According to DFT (r2SCAN), P bound to the Zr vacancy in zirconium disilicide (ZrSi₂) [Cmcm] (P next to 2 Si and 5 Zr, one Si atom moved from its own site to a site of Zr) has a smallest ħω of the three localized P modes in a rigid host lattice of 32 meV, a P LVM energy (middle of 3 modes, fixed host) of 36 meV and an energy of the highest of the three local vibrational modes of P in a frozen host lattice of 39 meV. According to PBEsol on r2SCAN geometries, one impact of a neutral 25 eV Br atom on rearranged a-Si₃N₄ + F + NH system (incident along the normal, aimed at a point 0.1 Å from the highest Si atom, on a line that passes 0.69 Å from F 0.6 Å above the top and 0.10 Å from Si 0.8 Å below the top, slab at 0 K, at the moment of the greatest force on the projectile) (remark: not checked against measurements; one trajectory, not a mean; a learned potential made the glass) has an E_pot − E_pot(slab at rest, projectile at ∞) of 4.58 eV. At the DD-r2SCAN level, a defect pair of a zinc dopant on a gallium site and the hydrogen interstitial in zinc-blende gallium(III) antimonide [F4̄3m] (in its lowest form at each charge) (remark: not checked against measurements) shows a V_rel (q = 0) of 10.9 Å3, a dE_f/dε for biaxial strain in the (001) plane, tension positive, q = 0 of -43 meV/%, a dE_f/dε for uniaxial stress ∥ [110] (ε > 0 in tension, q = 0, min. over orientations) of -25 meV/% and a dE_f/dε for uniaxial stress ∥ [110] (ε > 0 in tension, q = 0, max. over orientations) of -17 meV/%. According to r2SCAN+rVV10, the etch step (*Si)2(*SiF)SiF → the surface without it + SiF2(g) (SiF2 leaving, with its neighbour's F; doped with As; As in place of a subsurface Si, two bonds from the site) on F-Si(100) surface (2×1, 1 F on each dimer atom) (1.18 nm² cell) (remark: not checked against measurements; a state is metallic, and so sensitive to the k-mesh; for the first to leave a perfect terrace; for very heavy doping, and the dopant's effect is uncertain by about 0.1 eV) has a reaction energy to the adsorbed products, before desorption of 3.80 eV. At the DFT (r2SCAN) level, an O atom (bonded to 1 Ga and 3 Zn; 3.88 Å from the defect) at interstitial H (charge -1; as a hydroxyl; nearest metals Zn at 2.3 Å, Zn at 2.4 Å, Zn at 2.5 Å, Ga at 2.5 Å and Zn at 2.7 Å) in amorphous Ga-Zn oxide (Ga:Zn = 1:5) (remark: not checked against measurements; a learned potential made the glass; metals trap two of the electrons, and in HSE06 such forms are almost never as stable as charge +1; includes a lasting rearrangement of the glass; without the cell's charged background, about 0.2 eV higher per unit of positive charge; with the core hole its sign may differ) shows an initial-state contribution to the O 1s binding energy shift from the average over O atoms in the defect-free film of 0.03 eV and an initial-state chemical shift of the O 1s XPS binding energy from the same atom's defect-free value of -0.08 eV. At the optB86b-vdW on r2SCAN geometries level, a manganese dopant on a molybdenum site in molybdenum monophosphide (MoP) [P6̄m2] shows a Mn magnetic moment of 1.95 μB. At the HSE06 on r2SCAN geometries level, an O atom (bonded to 1 In and 3 Zn; 3.80 Å from the defect) at interstitial H (charge +1; as a hydroxyl; nearest metals Zn at 2.3 Å, Zn at 2.4 Å, Zn at 2.8 Å, Zn at 2.8 Å and Zn at 2.8 Å) in a-In-Zn-O (cation ratio In:Zn = 1:5) (remark: such values missed their lab check; a learned potential made the glass) shows a ¹⁷O QCC (C_Q) of -4.67 MHz. At the hybrid DFT (HSE06) level, Ge on Si's site near the interface of SiO2 on the polar faces of 4H-SiC (1.4 Å into the 4H-SiC from interface 2, the C face, (000-1), of 4H-SiC against SiO2, at a site bonded to 4 C, Fermi level at the VBM of 4H-SiC, against Ge and Si) (remark: one site in one model; not checked against measurements) shows an E^f (q = 0) of 1.34 eV. According to RPBE, a sulfur dopant on a silicon site in titanium disilicide (TiSi₂) [Fddd] (with a the shortest axis and c the longest) (remark: not checked against measurements; a lower pair with a displaced host atom isn't counted) has an E_f − E_f,min for S sites, Si-rich limit bounded by zero native defect formation energy of 0.17 eV. According to optB86b-vdW on r2SCAN geometries, vacancy-assisted chromium migration in ruthenium monoaluminide (RuAl) [Pm3̄m] (on Al's site, paired with a vacancy of Al, rich limits set by the pure elements or spontaneous vacancies, ignoring other compounds) (remark: the same calculation in r2SCAN missed its lab check; the vacancy wasn't relaxed in its final electronic state; diffusion in real samples may be far faster) has a Q with thermal equilibrium vacancies (Ru-rich limit) of 5.80 eV and a Q with thermal equilibrium vacancies (Al-rich limit) of 7.05 eV. At the DFT-PBEsol level, a 6-atom Pd cluster on the bare RuO₂(110) surface (unreacted with the surface) (remark: the same calculation in r2SCAN+rVV10 missed its lab check; the slab's magnetism may be an artefact) shows a relative energy of the upright or heaped isomer with respect to the flat-lying isomer of -0.01 eV. According to binary-encounter-Bethe (BEB) theory on G0W0 levels//ωB97X-D3(BJ), gaseous SeOF2 (name: difluorooxoselenium) (remark: not checked against measurements) has a total electron-impact ionization cross section at 200 eV of 6.18 Å², a total electron-impact ionization cross section at 500 eV of 3.97 Å² and a total electron-impact ionization cross section at 1000 eV of 2.49 Å². At the DFT-PBEsol level, the band of the torsion of OH bonded to Hf (the lower in wavenumber of 2 such; one mode per cell) at the reacting site before the step O-Hf(C5H5)(OH)2* + H2O → O-Hf(OH)3* + CpH (earlier: HfCp(NMe2)3 binds at O-H and loses NMe2 as HNMe2, then H2O replaces the grafted group's NMe2 with OH, releasing HNMe2 (twice)) on SiO₂(101) (α-cristobalite, 4.9 single silanols/nm²) (1.6 nm² cell) (remark: not checked against measurements; less sure, as it couples to atoms that were held; rough, from few k-points) shows an IIR per cell (in-plane, x + y) of 28 km/mol. At the hybrid DFT (HSE06) level, Be on Ga's site next to a vacancy of As in CuAu-I ordered InGaAs2 [P-4m2] (an ordered alloy, in its lowest form at each charge) (remark: not checked against measurements) shows a (+2/0) charge transition level above the VBM at +1.5% hydrostatic volume change of 0.175 eV, an ε(+2/0) − E_VBM at +2% biaxial (001) strain of 0.284 eV and a CTL (+2/0) from the valence band edge at +1% strain, uniaxial loading along [100] of the tetragonal unit cell, most favourable orientation of 0.080 eV. According to DD-PBE0 on HSE06 geometries, a defect pair of a germanium dopant on an aluminum site and a zirconium dopant on an aluminum site in α-aluminum(III) oxide [R3̄c] (charge +1, spin 1/2, about C3 symmetry) (remark: this charge is never the stable one) has an integrated spin density summed over all Al sites of 0.01 electrons, an integrated spin density summed over all Ge sites of 0.39 electrons, an integrated spin density summed over all O sites of 0.55 electrons and an integrated spin density summed over all Zr sites of 0.05 electrons. At the r2SCAN ΔSCF level, a C atom (bonded to 6 Ti at 2.01 to 2.16 Å; 4.1 Å from the defect's centre; 2.0 Å into the electrode from the electrode's outer plane) at F on C's site (2.1 Å into the electrode from the electrode's outer plane) in a stack of monoclinic HfO2(001) between Ti3AlC(001) electrodes (remark: atoms' shifts narrowly missed their lab check; one small model of the interface; includes a wider rearrangement of the stack; the stack's own moments are left out) shows a C 1s CEBE (zero at EF, scale calibrated to one measured line) of 282.09 eV and a ΔBE of C 1s (reference: mean line inside the electrode, defect absent) of 0.11 eV.